Relaxed structures from a DFT study of MoF5 adsorbed on Si-terminated tetragonal MoSi2(112) precovered with 14.5 F per nm²

They can include metastable forms and reference structures, such as a clean host or a free molecule. Learned potentials proposed many of the starting structures, and made any amorphous part.

A slab (F23Mo25Si60, net moment 1.4 μB), relaxed in rev-vdW-DF2 with the first 48 atoms held:
108
Lattice="12.8556 0 0 -3.222 9.6417 0 0 0 27.5" pbc="T T F"
Si 3.178 3.18 6
Si 9.606 3.18 6
Si -0.039 6.394 6
Si 6.389 6.394 6
Si 3.172 9.608 6
Si 9.6 9.608 6
Si 5.609 2.397 6.673
Si 12.036 2.397 6.673
Si 2.392 5.611 6.673
Si 8.82 5.611 6.673
Si -0.825 8.825 6.673
Si 5.603 8.825 6.673
Mo 1.581 1.583 7.321
Mo 8.009 1.583 7.321
Mo 4.793 4.797 7.321
Mo 11.22 4.797 7.321
Mo 1.576 8.011 7.321
Mo 8.004 8.011 7.321
Si 3.982 0.769 7.968
Si 10.41 0.769 7.968
Si 0.765 3.983 7.968
Si 7.193 3.983 7.968
Si 3.977 7.197 7.968
Si 10.404 7.197 7.968
Si 3.196 3.199 8.641
Si 9.624 3.199 8.641
Si -0.02 6.413 8.641
Si 6.407 6.413 8.641
Si 3.191 9.627 8.641
Si 9.619 9.627 8.641
Mo 5.597 2.385 9.289
Mo 12.024 2.385 9.289
Mo 2.38 5.599 9.289
Mo 8.808 5.599 9.289
Mo -0.836 8.813 9.289
Mo 5.591 8.813 9.289
Si 1.57 1.571 9.937
Si 7.997 1.571 9.937
Si 4.781 4.785 9.937
Si 11.209 4.785 9.937
Si 1.564 7.999 9.937
Si 7.992 7.999 9.937
Si 4 0.787 10.609
Si 10.428 0.787 10.609
Si 0.784 4.001 10.609
Si 7.212 4.001 10.609
Si 3.995 7.215 10.609
Si 10.423 7.215 10.609
Mo 3.187 3.186 11.231
Mo 9.593 3.175 11.228
Mo -0.034 6.405 11.235
Mo 6.388 6.381 11.221
Mo 3.181 9.61 11.225
Mo 9.596 9.609 11.24
Si 5.56 2.371 11.885
Si 2.35 5.597 11.916
Si 5.596 8.735 11.923
Si 11.969 2.376 12.034
Si -0.866 8.793 12.034
Si 8.77 5.536 12.056
Si 7.992 1.56 12.443
Si 8.024 7.995 12.431
Si 1.598 1.612 12.478
Si -1.611 4.845 12.483
Si 4.806 4.789 12.462
Si 1.639 8.075 12.515
Mo 4.047 0.827 13.149
Mo 10.376 0.772 13.239
Mo 7.167 3.933 13.245
Mo 0.826 4.064 13.171
Mo 4 7.169 13.16
Mo 10.421 7.26 13.265
Si 2.852 2.852 14.108
Si 2.986 9.393 14.15
Si -0.432 5.992 14.321
Si 8.784 9.002 14.429
Si 5.712 2.295 14.482
Si 8.801 2.469 14.524
Si 2.322 5.764 14.521
Si 5.546 5.77 14.54
Si 5.378 9.026 14.471
F -0.06 2.975 14.993
F 9.49 6.104 15.039
F 0.872 7.04 14.955
F 0.016 9.484 14.988
Si 11.379 2.103 15.07
Si 8.086 5.213 15.114
Si -1.463 8.702 15.079
F 0.935 0.503 15.3
F 10.379 3.498 15.283
F 7.077 6.631 15.349
F 2.766 2.729 15.723
F -0.838 5.478 15.799
F 2.566 9.075 15.864
F 8.44 2.021 16.033
F 5.134 5.199 15.992
F 8.601 8.578 15.974
F 5.602 2.259 16.1
F 2.471 5.483 16.092
F 5.503 8.761 16.06
F 11.449 1.631 16.585
F 8.155 4.749 16.632
F -1.372 8.148 16.569
F 3.877 0.517 17.559
F 7.111 0.579 17.988
Mo 2.263 9.404 17.982
F 2.254 7.575 18.064
F 2.015 9.627 19.808

A slab (F23Mo25Si60, net moment 1.4 μB), relaxed in rev-vdW-DF2 with the first 48 atoms held:
108
Lattice="12.8556 0 0 -3.222 9.6417 0 0 0 27.5" pbc="T T F"
Si 3.178 3.18 6
Si 9.606 3.18 6
Si -0.039 6.394 6
Si 6.389 6.394 6
Si 3.172 9.608 6
Si 9.6 9.608 6
Si 5.609 2.397 6.673
Si 12.036 2.397 6.673
Si 2.392 5.611 6.673
Si 8.82 5.611 6.673
Si -0.825 8.825 6.673
Si 5.603 8.825 6.673
Mo 1.581 1.583 7.321
Mo 8.009 1.583 7.321
Mo 4.793 4.797 7.321
Mo 11.22 4.797 7.321
Mo 1.576 8.011 7.321
Mo 8.004 8.011 7.321
Si 3.982 0.769 7.968
Si 10.41 0.769 7.968
Si 0.765 3.983 7.968
Si 7.193 3.983 7.968
Si 3.977 7.197 7.968
Si 10.404 7.197 7.968
Si 3.196 3.199 8.641
Si 9.624 3.199 8.641
Si -0.02 6.413 8.641
Si 6.407 6.413 8.641
Si 3.191 9.627 8.641
Si 9.619 9.627 8.641
Mo 5.597 2.385 9.289
Mo 12.024 2.385 9.289
Mo 2.38 5.599 9.289
Mo 8.808 5.599 9.289
Mo -0.836 8.813 9.289
Mo 5.591 8.813 9.289
Si 1.57 1.571 9.937
Si 7.997 1.571 9.937
Si 4.781 4.785 9.937
Si 11.209 4.785 9.937
Si 1.564 7.999 9.937
Si 7.992 7.999 9.937
Si 4 0.787 10.609
Si 10.428 0.787 10.609
Si 0.784 4.001 10.609
Si 7.212 4.001 10.609
Si 3.995 7.215 10.609
Si 10.423 7.215 10.609
Mo 3.179 3.185 11.217
Mo -0.029 6.397 11.234
Mo 3.153 9.582 11.222
Mo 9.6 9.604 11.235
Mo 9.595 3.175 11.268
Mo 6.382 6.395 11.265
Si 2.385 5.564 11.901
Si 5.537 2.401 11.958
Si 11.986 2.36 12.006
Si 8.797 5.567 12.005
Si -0.874 8.807 11.982
Si 5.588 8.761 11.986
Si 1.6 1.591 12.438
Si 4.765 4.796 12.442
Si 8.026 8.012 12.446
Si 7.958 1.526 12.526
Si -1.579 4.833 12.49
Si 1.529 8.007 12.615
Mo 0.834 3.979 13.114
Mo 4.01 0.809 13.188
Mo 10.457 0.794 13.233
Mo 7.212 4.036 13.218
Mo -2.404 7.251 13.204
Mo 3.98 7.243 13.305
Si 6.366 0.036 13.684
Si 5.868 5.985 14.171
Si -0.311 6.113 14.154
Si 9.052 2.689 14.255
Si 2.64 2.753 14.293
Si 9.076 9.124 14.282
Si 2.026 5.89 14.368
Si 5.034 2.058 15.037
Si 11.456 2.187 15.035
F -0.004 3.064 15.003
Si 8.232 5.342 15.043
F 0.966 0.392 15.102
F 6.391 2.984 15.081
F 4.089 3.597 15.093
F 10.539 3.669 15.136
F 9.665 6.149 15.052
F 7.297 6.826 15.139
Si -1.349 8.531 15.053
F 0.118 9.3 15.066
F 6.242 9.413 15.062
Si 4.782 8.66 15.319
F -0.643 5.672 15.7
F 8.682 2.243 15.77
F 2.234 2.339 15.813
F 5.393 5.489 15.752
F 8.692 8.723 15.809
F 2.039 5.243 16.058
F 7.219 0.149 16.188
Mo 3.575 6.618 16.397
F 4.903 1.602 16.544
F 11.443 1.738 16.555
F 8.137 4.895 16.561
F -1.456 8.123 16.578
F 5.297 7.867 16.761
F 2.205 7.744 16.916
F 4.134 5.677 17.898

A slab (F23Mo25Si60, net moment 1.5 μB), relaxed in rev-vdW-DF2 with the first 48 atoms held:
108
Lattice="12.8556 0 0 -3.222 9.6417 0 0 0 27.5" pbc="T T F"
Si 3.178 3.18 6
Si 9.606 3.18 6
Si -0.039 6.394 6
Si 6.389 6.394 6
Si 3.172 9.608 6
Si 9.6 9.608 6
Si 5.609 2.397 6.673
Si 12.036 2.397 6.673
Si 2.392 5.611 6.673
Si 8.82 5.611 6.673
Si -0.825 8.825 6.673
Si 5.603 8.825 6.673
Mo 1.581 1.583 7.321
Mo 8.009 1.583 7.321
Mo 4.793 4.797 7.321
Mo 11.22 4.797 7.321
Mo 1.576 8.011 7.321
Mo 8.004 8.011 7.321
Si 3.982 0.769 7.968
Si 10.41 0.769 7.968
Si 0.765 3.983 7.968
Si 7.193 3.983 7.968
Si 3.977 7.197 7.968
Si 10.404 7.197 7.968
Si 3.196 3.199 8.641
Si 9.624 3.199 8.641
Si -0.02 6.413 8.641
Si 6.407 6.413 8.641
Si 3.191 9.627 8.641
Si 9.619 9.627 8.641
Mo 5.597 2.385 9.289
Mo 12.024 2.385 9.289
Mo 2.38 5.599 9.289
Mo 8.808 5.599 9.289
Mo -0.836 8.813 9.289
Mo 5.591 8.813 9.289
Si 1.57 1.571 9.937
Si 7.997 1.571 9.937
Si 4.781 4.785 9.937
Si 11.209 4.785 9.937
Si 1.564 7.999 9.937
Si 7.992 7.999 9.937
Si 4 0.787 10.609
Si 10.428 0.787 10.609
Si 0.784 4.001 10.609
Si 7.212 4.001 10.609
Si 3.995 7.215 10.609
Si 10.423 7.215 10.609
Mo 9.597 3.17 11.241
Mo 6.39 6.39 11.22
Mo 3.189 9.604 11.23
Mo 9.591 9.607 11.236
Mo 3.194 3.197 11.291
Mo -0.044 6.407 11.253
Si 5.596 2.368 11.877
Si 8.781 5.542 11.927
Si 5.578 8.75 11.892
Si 11.966 2.343 12.041
Si 2.33 5.614 12.019
Si -0.885 8.798 12.026
Si 8.012 8.01 12.397
Si 8.018 1.543 12.463
Si 1.565 1.589 12.484
Si 4.824 4.824 12.477
Si 11.225 4.807 12.456
Si 1.63 8.047 12.497
Mo 4.064 0.837 13.156
Mo 0.764 4.048 13.223
Mo 7.215 3.96 13.201
Mo 4.094 7.209 13.201
Mo 10.385 0.719 13.252
Mo 10.353 7.227 13.268
Si 2.959 2.968 13.87
Si 2.893 9.293 14.127
Si -0.803 5.862 14.443
Si 5.752 2.342 14.485
Si 8.834 2.552 14.511
Si 8.681 5.698 14.536
Si 5.907 5.765 14.455
Si 5.551 8.875 14.489
Si 8.787 8.905 14.476
F -0.049 2.867 15.024
F 0.027 9.397 14.976
Si 11.389 1.993 15.087
Si 1.75 5.417 15.072
F 3.142 6.321 15.059
Si -1.475 8.655 15.07
F 10.411 3.437 15.237
F 3.609 3.652 15.239
F 7.297 6.764 15.163
F 0.799 6.865 15.191
F 0.984 0.487 15.286
F 2.675 9.046 15.721
F 8.454 2.126 16.029
F -1.055 5.396 15.973
F 5.409 5.447 15.954
F 5.701 2.217 16.081
F 8.619 8.65 16.063
F 5.545 8.79 16.094
F 8.995 5.339 16.17
F 11.412 1.598 16.624
F 1.691 4.933 16.582
F -1.391 8.124 16.571
F 7.209 4.354 17.988
F 10.323 3.988 18.162
Mo 8.853 5.063 18.376
F 9.072 6.88 18.422
F 8.731 4.842 20.217

A slab (F23Mo25Si60, net moment 1.5 μB), relaxed in rev-vdW-DF2 with the first 48 atoms held:
108
Lattice="12.8556 0 0 -3.222 9.6417 0 0 0 27.5" pbc="T T F"
Si 3.178 3.18 6
Si 9.606 3.18 6
Si -0.039 6.394 6
Si 6.389 6.394 6
Si 3.172 9.608 6
Si 9.6 9.608 6
Si 5.609 2.397 6.673
Si 12.036 2.397 6.673
Si 2.392 5.611 6.673
Si 8.82 5.611 6.673
Si -0.825 8.825 6.673
Si 5.603 8.825 6.673
Mo 1.581 1.583 7.321
Mo 8.009 1.583 7.321
Mo 4.793 4.797 7.321
Mo 11.22 4.797 7.321
Mo 1.576 8.011 7.321
Mo 8.004 8.011 7.321
Si 3.982 0.769 7.968
Si 10.41 0.769 7.968
Si 0.765 3.983 7.968
Si 7.193 3.983 7.968
Si 3.977 7.197 7.968
Si 10.404 7.197 7.968
Si 3.196 3.199 8.641
Si 9.624 3.199 8.641
Si -0.02 6.413 8.641
Si 6.407 6.413 8.641
Si 3.191 9.627 8.641
Si 9.619 9.627 8.641
Mo 5.597 2.385 9.289
Mo 12.024 2.385 9.289
Mo 2.38 5.599 9.289
Mo 8.808 5.599 9.289
Mo -0.836 8.813 9.289
Mo 5.591 8.813 9.289
Si 1.57 1.571 9.937
Si 7.997 1.571 9.937
Si 4.781 4.785 9.937
Si 11.209 4.785 9.937
Si 1.564 7.999 9.937
Si 7.992 7.999 9.937
Si 4 0.787 10.609
Si 10.428 0.787 10.609
Si 0.784 4.001 10.609
Si 7.212 4.001 10.609
Si 3.995 7.215 10.609
Si 10.423 7.215 10.609
Mo 3.179 3.186 11.208
Mo 9.591 3.168 11.237
Mo -0.033 6.388 11.238
Mo 6.387 6.4 11.285
Mo 3.154 9.61 11.273
Mo 9.612 9.603 11.29
Si 2.349 5.594 11.868
Si 5.573 8.772 11.945
Si 5.551 2.41 12.006
Si 11.981 2.385 11.986
Si 8.796 5.543 12.017
Si -0.81 8.754 11.996
Si 11.227 4.794 12.442
Si 1.622 1.613 12.451
Si 7.95 1.562 12.505
Si 4.812 4.803 12.471
Si 8.002 7.959 12.532
Si 1.586 8.058 12.55
Mo 3.973 0.835 13.167
Mo 10.445 0.793 13.172
Mo 0.833 4.012 13.157
Mo 3.907 7.145 13.189
Mo -2.375 7.199 13.206
Mo 7.23 4.058 13.28
Si 9.432 9.397 13.817
Si 3.316 9.47 13.887
Si 6.056 6.246 14.073
Si -0.442 5.832 14.24
Si 8.998 2.598 14.324
Si 2.752 2.724 14.321
Si 2.486 5.421 14.363
F 6.289 9.428 14.889
Si 5.422 1.614 14.973
Si 11.488 2.092 15.015
F -0.024 3.045 15.021
F 3.73 4.081 14.951
F 0.529 0.551 15.093
F 6.19 3.082 15.088
F 10.453 3.528 15.119
F 9.558 6.167 15.075
Si -1.052 8.227 15.052
F -0.195 9.638 15.053
F 0.462 7.388 15.162
Si 8.249 5.198 15.397
Si 6.915 7.989 15.495
F 5.444 5.598 15.636
F 8.543 1.968 15.751
F 2.303 2.356 15.83
F -0.797 5.405 15.771
F 2.221 5.766 16.027
Mo 3.892 7.097 16.093
F 8.216 8.655 16.154
F 5.14 1.375 16.519
F 11.384 1.68 16.542
F 7.593 6.394 16.459
F -1.56 8.137 16.55
F 8.644 4.328 16.673
F 5.723 8.056 16.693
F 2.726 8.419 16.69
F 4.181 6.117 17.652

A slab (F23Mo25Si60, net moment 0.7 μB), relaxed in rev-vdW-DF2 with the first 48 atoms held:
108
Lattice="12.8556 0 0 -3.222 9.6417 0 0 0 27.5" pbc="T T F"
Si 3.178 3.18 6
Si 9.606 3.18 6
Si -0.039 6.394 6
Si 6.389 6.394 6
Si 3.172 9.608 6
Si 9.6 9.608 6
Si 5.609 2.397 6.673
Si 12.036 2.397 6.673
Si 2.392 5.611 6.673
Si 8.82 5.611 6.673
Si -0.825 8.825 6.673
Si 5.603 8.825 6.673
Mo 1.581 1.583 7.321
Mo 8.009 1.583 7.321
Mo 4.793 4.797 7.321
Mo 11.22 4.797 7.321
Mo 1.576 8.011 7.321
Mo 8.004 8.011 7.321
Si 3.982 0.769 7.968
Si 10.41 0.769 7.968
Si 0.765 3.983 7.968
Si 7.193 3.983 7.968
Si 3.977 7.197 7.968
Si 10.404 7.197 7.968
Si 3.196 3.199 8.641
Si 9.624 3.199 8.641
Si -0.02 6.413 8.641
Si 6.407 6.413 8.641
Si 3.191 9.627 8.641
Si 9.619 9.627 8.641
Mo 5.597 2.385 9.289
Mo 12.024 2.385 9.289
Mo 2.38 5.599 9.289
Mo 8.808 5.599 9.289
Mo -0.836 8.813 9.289
Mo 5.591 8.813 9.289
Si 1.57 1.571 9.937
Si 7.997 1.571 9.937
Si 4.781 4.785 9.937
Si 11.209 4.785 9.937
Si 1.564 7.999 9.937
Si 7.992 7.999 9.937
Si 4 0.787 10.609
Si 10.428 0.787 10.609
Si 0.784 4.001 10.609
Si 7.212 4.001 10.609
Si 3.995 7.215 10.609
Si 10.423 7.215 10.609
Mo 3.193 3.181 11.23
Mo 9.594 3.179 11.22
Mo 6.39 6.38 11.23
Mo 3.177 9.603 11.218
Mo 9.592 9.62 11.238
Mo -0.02 6.414 11.296
Si 5.558 2.351 11.892
Si 2.389 5.586 11.884
Si 5.596 8.735 11.939
Si 11.963 2.374 12.036
Si -0.884 8.826 12.025
Si 8.748 5.539 12.068
Si 8.007 1.57 12.369
Si 1.603 1.616 12.481
Si 4.832 4.762 12.474
Si 11.205 4.811 12.49
Si 8.018 8.03 12.457
Si 1.644 8.066 12.547
Mo 4.039 0.806 13.158
Mo 0.846 4.061 13.161
Mo 4.014 7.151 13.168
Mo 10.402 7.265 13.231
Mo 10.349 0.803 13.262
Mo 7.168 3.902 13.262
Si -0.249 6.211 13.876
Si 2.889 2.84 14.095
Si 2.915 9.291 14.309
Si 5.754 2.19 14.474
Si 2.495 5.602 14.478
Si 5.61 5.766 14.542
Si 5.351 9.011 14.503
Si 8.784 9.07 14.475
Si 8.618 2.252 14.567
F 0.005 2.983 14.971
F 9.548 6.106 15.034
F -0.049 9.525 15.033
Si 11.337 2.271 15.073
Si 8.17 5.172 15.102
Si -1.47 8.66 15.079
F 0.824 0.448 15.24
F 0.5 6.951 15.174
F 10.587 3.722 15.321
F 7.12 6.604 15.304
F 2.749 2.677 15.705
F 2.46 8.934 15.83
F 5.178 5.208 15.996
F 8.56 8.579 15.991
F 2.468 5.472 16.072
F 5.531 8.745 16.082
F 8.465 2.043 16.16
F 5.582 2.279 16.152
F 11.432 1.696 16.555
F 8.214 4.754 16.631
F -1.487 8.122 16.57
F 3.95 0.762 17.964
F 6.569 0.762 18.01
F 4.146 3.36 18.022
Mo 5.285 1.992 18.405
F 6.625 3.247 18.729
F 5.019 1.729 20.188

A slab (F18Mo24Si60), relaxed in rev-vdW-DF2 with the first 48 atoms held:
102
Lattice="12.8556 0 0 -3.222 9.6417 0 0 0 27.5" pbc="T T F"
Si 3.178 3.18 6
Si 9.606 3.18 6
Si -0.039 6.394 6
Si 6.389 6.394 6
Si 3.172 9.608 6
Si 9.6 9.608 6
Si 5.609 2.397 6.673
Si 12.036 2.397 6.673
Si 2.392 5.611 6.673
Si 8.82 5.611 6.673
Si -0.825 8.825 6.673
Si 5.603 8.825 6.673
Mo 1.581 1.583 7.321
Mo 8.009 1.583 7.321
Mo 4.793 4.797 7.321
Mo 11.22 4.797 7.321
Mo 1.576 8.011 7.321
Mo 8.004 8.011 7.321
Si 3.982 0.769 7.968
Si 10.41 0.769 7.968
Si 0.765 3.983 7.968
Si 7.193 3.983 7.968
Si 3.977 7.197 7.968
Si 10.404 7.197 7.968
Si 3.196 3.199 8.641
Si 9.624 3.199 8.641
Si -0.02 6.413 8.641
Si 6.407 6.413 8.641
Si 3.191 9.627 8.641
Si 9.619 9.627 8.641
Mo 5.597 2.385 9.289
Mo 12.024 2.385 9.289
Mo 2.38 5.599 9.289
Mo 8.808 5.599 9.289
Mo -0.836 8.813 9.289
Mo 5.591 8.813 9.289
Si 1.57 1.571 9.937
Si 7.997 1.571 9.937
Si 4.781 4.785 9.937
Si 11.209 4.785 9.937
Si 1.564 7.999 9.937
Si 7.992 7.999 9.937
Si 4 0.787 10.609
Si 10.428 0.787 10.609
Si 0.784 4.001 10.609
Si 7.212 4.001 10.609
Si 3.995 7.215 10.609
Si 10.423 7.215 10.609
Mo 3.186 3.188 11.233
Mo 9.594 3.174 11.23
Mo -0.034 6.404 11.234
Mo 6.39 6.38 11.222
Mo 3.186 9.614 11.242
Mo 9.597 9.608 11.241
Si 5.551 2.391 11.887
Si 2.35 5.595 11.92
Si 5.62 8.73 11.916
Si 11.969 2.374 12.036
Si -0.869 8.795 12.037
Si 8.77 5.533 12.06
Si 8.034 7.991 12.435
Si 1.596 1.612 12.481
Si 7.997 1.563 12.46
Si -1.611 4.844 12.484
Si 4.806 4.791 12.466
Si 1.616 8.059 12.508
Mo 4.04 0.825 13.141
Mo 10.38 0.764 13.248
Mo 0.826 4.065 13.173
Mo 3.999 7.172 13.158
Mo 7.165 3.934 13.253
Mo -2.425 7.264 13.268
Si 3.122 9.54 13.814
Si 2.852 2.853 14.112
Si -0.426 5.994 14.313
Si 8.808 9.002 14.429
Si 5.702 2.299 14.519
Si 8.806 2.474 14.546
Si 2.318 5.78 14.534
Si 5.55 5.771 14.539
Si 5.401 9.006 14.508
F 0.901 7.046 14.947
F -0.067 2.98 14.996
F 9.494 6.107 15.041
F 0.061 9.481 15.021
Si 11.384 2.092 15.078
Si 8.088 5.219 15.119
Si -1.426 8.709 15.087
F 0.964 0.51 15.286
F 10.364 3.483 15.3
F 7.077 6.637 15.355
F 2.767 2.741 15.726
F -0.828 5.487 15.793
F 8.42 2 16.04
F 5.134 5.197 15.986
F 8.618 8.583 15.974
F 5.577 2.199 16.114
F 2.477 5.502 16.104
F 5.441 8.778 16.098
F 11.46 1.625 16.593
F 8.161 4.752 16.635
F -1.372 8.153 16.573
